First-principles data

With LDA, we obtain for Mo₂Ta₂W₃ (No. 166) a density of states within about 0.2 eV of the Fermi level of 0.408 states/eV per atom.
With v2-sregTM, we obtain for CoGeLaN (No. 129) a density of states within about 0.2 eV of the Fermi level of 0.487 states/eV per atom.
Calculations on the Ir₂Ta(010) surface (No. 65) (6.0 Å thick film) with SCAN+rVV10 yield a density of states within about 0.2 eV of the Fermi level of 1.014 states/eV per atom.
Calculations on InZr₅ (No. 65) with r2SCAN+D3(BJ) yield a density of states within about 0.2 eV of the Fermi level of 1.084 states/eV per atom.
Calculations on the Rh₃Ta(0001) surface (No. 166) (17.7 Å thick film) with r2SCAN yield a density of states within about 0.2 eV of the Fermi level of 0.766 states/eV per atom.
Calculations on a (100) slab of Pd₂Si (palladium silicide) (No. 129) (9.3 Å thick film) with HSE06 yield a density of states within about 0.2 eV of the Fermi level of 0.145 states/eV per atom.
Calculations on the MnRh₂Ti(110) surface (No. 123) (6.5 Å thick film) with PBEsol yield a density of states within about 0.2 eV of the Fermi level of 0.782 states/eV per atom and a largest spin moment on one atom of 3.899 μB.
With PBEsol, we obtain for the Ca₂PSb₂Sc₂(100) surface (No. 139) (4.8 Å thick film) a density of states within about 0.2 eV of the Fermi level of 0.856 states/eV per atom.
Calculations on the BaSr₂Zn₄(100) surface (No. 71) (6.6 Å thick film) with PBEsol yield a density of states within about 0.2 eV of the Fermi level of 0.809 states/eV per atom.
Calculations on B₂CRh₂Sm (No. 139) with BEEF-vdW yield a density of states within about 0.2 eV of the Fermi level of 1.163 states/eV per atom, a spin polarisation near the Fermi level of 66.55 % and a largest spin moment on one atom of 5.282 μB.
Calculations on a (111) film of K2TcCl6 (about 11 Å thick, with Ag for the outermost K) with HSE06 yield a density of states within about 0.2 eV of the Fermi level of 0.607 states/eV per atom.
Calculations on the Fe₃Ga₂Nb(101̄0) surface (No. 164) (10.7 Å thick film) with PBEsol yield a density of states within about 0.2 eV of the Fermi level of 0.751 states/eV per atom, a spin polarisation near the Fermi level of -40.39 % and a largest spin moment on one atom of 2.218 μB.